Within RPBE//rev-vdW-DF2, CH3O* dissociation to CH3* + O* at the (111) surface of rhodium is found to have an activation energy from the adsorbed reactant of 1.39 eV.
F atom transfer from adsorbed SiFI3 to the Si-terminated NiSi2(111) surface, leaving SiI3* was studied in RPBE//rev-vdW-DF2 (remark: the path may rise further; only an estimate, as no saddle converged; the reactant is unbound in this method, so this means little), where its activation energy from the adsorbed reactant equals 0.45 eV.
CH3NC(CH3)(O)NCH3* → CH3NC(CH3)O* + CH3N* on Ru(0001) was studied in RPBE//rev-vdW-DF2, where its activation energy from the adsorbed reactant equals 0.30 eV.
CH2CH* → C2H2* + H* on Si-terminated TiSi(210) (b < c < a) was studied in r2SCAN+rVV10//rev-vdW-DF2 (remark: the same calculation in rev-vdW-DF2 missed its lab check), where its activation energy from the adsorbed reactant equals 0.79 eV.